Calculated properties

SCAN+rVV10 run on YMn₂Si₂ (space group I4/mmm), iron at the manganese position, 1 in every 10 substituted finished: density of electronic states g(E) within roughly 0.4 eV on either side of the Fermi level = 0.468 states/eV per atom, spin polarization near the Fermi level = -26.76 %, M_tot per cell = 20.13 μB, max. atomic spin moment ms = 2.363 μB
GGA-PBEsol run on MgMnBi2S4Cl2 (space group C2/m), (010) surface, 5.7 Å film (remark: not the ground state) finished: ionisation energy = 4.63 eV
LDA run on Cs₂CaCdI₆ (space group P3̄m1), (101̄0)-oriented surface, 14.3 Å slab finished: ionisation energy = 5.69 eV
HSE06 run on Cd5SSe3Te (space group Cm), neutral S-on-Se antisite (site 2 of 3), 30-atom cell finished: calculated largest energy gap near the Fermi level = 0.766 eV, calculated energy separation between the highest filled and lowest empty states = 0.766 eV
r²SCAN run on zinc blende lithium bromide finished: a = 5.847 angstrom
SCAN+rVV10 run on Sr₂ScSbO₆ (space group C2/m), neutral oxygen monovacancy (4-fold site), 30 atoms per supercell, pure elements as reference (remark: doubtful: it includes the strain energy of another functional's geometry) finished: formation enthalpy = 4.71 eV
GGA-PBEsol run on NiAgS₄ (space group P2/c) finished: density of electronic states g(E) within roughly 0.4 eV on either side of the Fermi level = 0.551 states/eV per atom
BEEF-vdW run on SrPtCuAl₅ (space group Imm2) finished: density of electronic states g(E) within roughly 0.2 eV on either side of the Fermi level = 0.274 states/eV per atom
GGA-PBEsol run on Ir3PtCu4 (space group C2/m), Ag substituting for Ir (next to 8 Cu, 2 Ir and 2 Pt), 8.33% Ag finished: density of electronic states g(E) within roughly 0.4 eV on either side of the Fermi level = 1.020 states/eV per atom
revPBE0 run on Ga₇P₃AsSb₃ (space group P1) finished: calculated largest energy gap near the Fermi level = 0.768 eV, calculated energy separation between the highest filled and lowest empty states = 0.768 eV
PET-OMAD-S (machine-learned potential) run on Ca₂Sn₂AsP (space group P4mm) finished: single-crystal elastic constant C44 = 9.06 GPa, ν_VRH = 0.313, longitudinal acoustic velocity (polycrystalline average) = 3.982 km/s, transverse elastic wave velocity in the polycrystal = 2.078 km/s, ΘD (elastic) = 234.6 K
GGA-PBEsol run on 2H-ScCuO2 (space group P63/mmc), Pt substituting for Sc, 1 in 8 finished: M_tot per cell = 1 μB, max. atomic spin moment ms = 0.458 μB